DFT results

monoclinic Ca2 O3 Ta1 [No. 12], constrained to the Ca2VO3 lattice
functional: DFT (PBEsol)
highest zone-center phonon frequency of the computed cell: 494.1 cm⁻¹

In2BiSb [P-4m2]
functional: hybrid DFT (HSE06)
highest zone-center phonon frequency of the computed cell: 168.5 cm⁻¹
ΔH_mix relative to InSb (F-43m) and InBi (F-43m): 5.259 meV atom⁻¹